Simulation summary

| Crystal | Space group | Case | Method | Remark | Isotropic ²⁹Si hyperfine coupling a [MHz] | Axial ²⁹Si hyperfine coupling b (A∥ = a + 2b) [MHz] |
|---|---|---|---|---|---|---|
| hafnium(IV) silicate (HfSiO₄) | No. 141 | Si_{Hf}–V_{Hf}, charge 0, spin 1, about C1 symmetry, nucleus: Si with 4 O at 1.59 to 1.67 Å, part of the defect, 3.97 Å from the atom with the most spin | r2SCAN on HSE06 geometries | the isotropic part lacks core polarization | 0.10 | -0.19 |